Calculated properties

| compound | case | theory | remark | result |
|---|---|---|---|---|
| Cu(hfac)(vtms) adsorbed on Cu(111) | hfac: hexafluoroacetylacetonate, vtms: vinyltrimethylsilane, SiC5H12 | rev-vdW-DF2 | - | shortest bond from adsorbate Cu to surface Cu 2.50 angstrom; longest Cu–C bond in the adsorbed species 2.15 angstrom; longest intra-adsorbate C-C bond length 1.55 angstrom; longest C–Si bond in the adsorbed species 1.90 angstrom; longest Cu–O bond in the adsorbed species 2.22 angstrom; longest O–C bond in the adsorbed species 1.27 angstrom |
| reaction RhCp(CO)2* + O* → Rh(cyclo[CCHCHCHCH])(CO)2* + OH* on Rh(111) precovered with 10.2 O per nm² | A = 1.57 nm² | r2SCAN+rVV10//rev-vdW-DF2 | the same calculation in rev-vdW-DF2 missed its lab check on clean surfaces' barriers; the slab's lower magnetic state isn't used | reaction barrier referenced to the separately adsorbed reactants 1.85 eV |